Calculated properties

1. Ti3Ga2Al (#15): r2SCAN meta-GGA mean Bader effective charge QB of Ti 0.95 e, mean Bader effective charge QB of Ga -1.14 e, mean Bader effective charge QB of Al -0.58 e
2. Li2BaHfCl8 (#12): r2SCAN+rVV10 cell volume per atom 26.3 Å^3/atom